Q: What does LDA give for an ultrathin sheet of rhombohedral ordered InSe0.5S0.5 (R3m) (4 monolayers)?
A: The mh* (harmonic average over directions) is 3.417 m_0.

Q: What does PBEsol give for monoclinic Mg2GeSnN4 (Pc)?
A: The mh* (harmonic average over directions) is 0.519 m_0.

Task: estimate the r2SCAN+D3(BJ) result for In2TeSe (Pmn21).
Answer: mh* (harmonic average over directions) 0.201 m_0

Task: estimate the PBE result for tetragonal YScInN3 (I4mm).
Answer: mh* (harmonic average over directions) 0.378 m_0, polycrystalline shear modulus in the Voigt-Reuss-Hill approximation 101.3 GPa, E_Hill 251.9 GPa, C11 327.1 GPa and C12 63.24 GPa

Q: What does PBE give for orthorhombic K3B2TaNb2O12 (Amm2) (remark: doubtful)?
A: The mh* (harmonic average over directions) is 3.032 m_0.

Q: What does rev-vdW-DF2 give for WMoTe4 (Cm)?
A: The mh* (harmonic average over directions) is 1.300 m_0.

Task: estimate the r²SCAN result for cubic ZnCdIn4O8 (F-43m) (remark: doubtful).
Answer: mh* (harmonic average over directions) 2.808 m_0

Task: estimate the PBEsol result for monoclinic ordered In2Te2.5S0.5 (Cm) (remark: doubtful).
Answer: mh* (harmonic average over directions) 0.535 m_0

Q: What does r2SCAN+D4 give for MgHg3S4 (P3m1)?
A: The mh* (harmonic average over directions) is 0.190 m_0, the polycrystalline shear modulus in the Voigt-Reuss-Hill approximation is 15.31 GPa, the E_Hill is 42.34 GPa, the C11 is 81.47 GPa, the C12 is 52.70 GPa and the C13 is 44.97 GPa.

Task: estimate the PBE result for monoclinic Cs2GaBSe6 (P21).
Answer: mh* (harmonic average over directions) 1.665 m_0 and mixing energy relative to CsBSe3 and CsGaSe3 in the P21/c structure 3.402 meV per atom

Task: estimate the PBE result for Al4SbAs3 (P-43m).
Answer: mh* (harmonic average over directions) 0.188 m_0, polycrystalline shear modulus in the Voigt-Reuss-Hill approximation 36.28 GPa, E_Hill 91.02 GPa, highest Γ-point phonon frequency of the simulation cell 375.9 1/cm and mixing energy relative to AlSb and AlAs in the F-43m structure 28.14 meV per atom

Task: estimate the LDA result for an ultrathin sheet of tetragonal Sb2O2BrI (P4mm) (2 monolayers) (remark: doubtful).
Answer: mh* (harmonic average over directions) 0.476 m_0

Task: estimate the PBE result for ZnSiN2 (P3m1).
Answer: mh* (harmonic average over directions) 0.580 m_0, polycrystalline shear modulus in the Voigt-Reuss-Hill approximation 91.52 GPa, E_Hill 232.1 GPa, C11 299.5 GPa and C12 113.2 GPa

Task: estimate the PBEsol result for monoclinic Hf2ZrSnO8 (Pm) (remark: doubtful).
Answer: mh* (harmonic average over directions) 1.293 m_0

Q: What does PBE+D3(BJ) give for an ultrathin sheet of monoclinic Hf2TiS6 (C2/m) (2 monolayers)?
A: The mh* (harmonic average over directions) is 0.221 m_0.

Task: estimate the WC result for rhombohedral LaYAl2O6 (R32) (remark: doubtful).
Answer: mh* (harmonic average over directions) 0.972 m_0

Task: estimate the PBEsol result for SnGe2Si9 (Cm) (remark: doubtful: the gap is so narrow that the bands may be inverted).
Answer: mh* (harmonic average over directions) 0.191 m_0

Q: What does PBEsol give for ScAl2GaO6 (Cm) (remark: doubtful)?
A: The mh* (harmonic average over directions) is 2.513 m_0.

Q: What does PBE give for monoclinic Pb4SO3 (Pm)?
A: The mh* (harmonic average over directions) is 1.403 m_0.

Q: What does r²SCAN give for cubic ordered Mo0.75W0.25O3 (Im-3m) (remark: doubtful)?
A: The mh* (harmonic average over directions) is 1.816 m_0.

Task: estimate the r2SCAN+D4 result for monoclinic La4AgAuCu2Se8 (P2).
Answer: mh* (harmonic average over directions) 0.930 m_0

Task: estimate the PBE result for orthorhombic Be2Cd2Se3Te (Pmm2) (remark: doubtful).
Answer: mh* (harmonic average over directions) 0.519 m_0

Q: What does PBEsol give for monoclinic ordered Sn1.5Ge1.5N4 (Pm) (remark: doubtful)?
A: The mh* (harmonic average over directions) is 1.591 m_0.

Q: What does PBE+D3 give for In3Ga5Se8 (Cm)?
A: The mh* (harmonic average over directions) is 0.172 m_0.

Q: What does PBE+D3(BJ) give for monoclinic Mg2SnBr6 (C2/m)?
A: The mh* (harmonic average over directions) is 1.121 m_0.

Task: estimate the PBE result for In2Al4As3P3 (P3m1).
Answer: mh* (harmonic average over directions) 0.247 m_0

Task: estimate the r²SCAN result for rhombohedral KLiBi2O6 (R32).
Answer: mh* (harmonic average over directions) 2.802 m_0

Task: estimate the PBE result for monoclinic HfGeSiN4 (P21/m) (remark: doubtful).
Answer: mh* (harmonic average over directions) 1.576 m_0

Task: estimate the PBE result for tetragonal Ti3Pt3Ge2Si (I-4m2).
Answer: mh* (harmonic average over directions) 0.686 m_0, polycrystalline shear modulus in the Voigt-Reuss-Hill approximation 61.99 GPa, E_Hill 164.3 GPa, C11 252.3 GPa and C12 87.18 GPa

Task: estimate the PBEsol result for monoclinic In2SiGeO7 (Cm) (remark: doubtful).
Answer: mh* (harmonic average over directions) 2.314 m_0

Task: estimate the PBE result for monoclinic ordered Cs2Sb1.5As1.5 (Cm).
Answer: mh* (harmonic average over directions) 0.507 m_0

Task: estimate the TPSS result for cubic LAO (remark: doubtful).
Answer: mh* (harmonic average over directions) 0.878 m_0